Computed values

According to mBEEF, Hf incorporated on the La sublattice (Hf_La) in LaZnAl₂Si [I4mm] (1/9 substitution) (remark: doubtful: it includes the strain energy of another functional's geometry) has a substitution energy of 2.74 eV.
According to DFT-HSE06, the (112̄0) face of Cs₃GaF₆ [R3̄] (thickness t = 10.1 Å) (remark: doubtful: the cells may differ in a second way, such as a distortion that only some of them made, so their differences needn't come from the stated change) has a calculated band gap of 7.18 eV.
At the DFT-PBEsol level, Cd₃O₂S [Cc] shows a bulk modulus of 87 GPa.
At the r2SCAN+SOC level, the (0001) face of YF₃ [P3̄c1] (thickness t = 10.4 Å) shows an ionization energy of 9.23 eV.
According to DD-PBE0, Zr incorporated on the Mg sublattice (Zr_Mg) in calcium titanate-type MgAl₂O₄ (1/6 substitution) has a calculated widest gap near the Fermi level of 6.157 eV, a calculated gap between filled and empty levels of 1.949 eV, a net spin moment of the cell of 0.000 μB and a largest spin moment on one atom of 0.039 μB.
At the rVV10 level, Fe incorporated on the Mo sublattice (Fe_Mo) in MoO₃-II (1/8 substitution) shows a net spin moment of the cell of 4 μB and a largest spin moment on one atom of 3.655 μB.
According to PET-MAD-S 1.6 (machine-learned potential), Cd₃Zn₂SeTe₄ [R3m] has a formation energy of -0.61 eV/atom.
At the DFT-HSE06 level, Cd incorporated on the Mg sublattice (Cd_Mg) (site 1 of 4) in Mg₉In₂Sn [P4/mmm] (1/36 substitution) shows a density of states within about 0.4 eV of the Fermi level of 0.353 states/eV per atom.
According to DFT-PBEsol, Cd incorporated on the In sublattice (Cd_In) (site 2 of 2) in ScIn₂GaN₄ [R3m] (1/8 substitution) has a substitution energy of 1.57 eV.
According to r2SCAN+D3(BJ), BaMgAl2Si [Imm2] (remark: doubtful: it includes the strain energy of another functional's geometry) has a formation energy of -0.29 eV/atom.
At the HSEsol level, the (1 1 0) face of CuInSn₂ [P4/mmm] (thickness t = 11.3 Å) (remark: doubtful: it includes the strain energy of another functional's geometry) shows a surface energy of 0.48 J/m2.
At the optB86b-vdW level, a sheet of WMo2ReSe8 [Pm] (3 layers) shows a work function of 3.99 eV.